α-cristobalite SiO2(101) with 4.9 single silanols per nm², reaction Y-O-H* + SiCl4 → Y-O-SiCl3* + HCl (next cycle's ligand exchange; following O-H* + YCp3 → O-Y(C5H5)2* + CpH and then O-Y(C5H5)2* + H2O → O-Y(C5H5)(OH)* + CpH and then O-Y(C5H5)(OH)* + H2O → O-Y(OH)2* + CpH; the grafted Y is bonded to three O and one OH of the surface), 1.63 nm² cell; HSE06-D3(BJ)//r2SCAN+rVV10 (remark: not checked against measurements; a surface group had already gained or lost an atom, unlike in the equation; the starting fragment isn't quite the equation's); reactant adsorption energy (negative if bound) -1.13 eV; energy of reaction ΔE_r (reactants and products both separated) -1.09 eV; pre-desorption reaction energy E_rxn (vs. separated reactants) -1.60 eV; desorption energy of the gas-phase product 0.52 eV